G₀W₀@r2SCAN, before the exciton predicts that rhombohedral GaSi₂P (space group R3m) has a computed Eg (G0W0, no excitonic correction) of 1.65 eV.